DFT results

Compound, Symmetry, Case, Functional, Electronic DOS in a window of about ±0.2 eV centered on the Fermi energy [states/eV per atom]
tetragonal HfCdZn₄, P4/mmm, -, DFT-LDA, 0.319
orthorhombic PbGe, Imm2, in the unit cell of SnGe, optB88-vdW, 0.118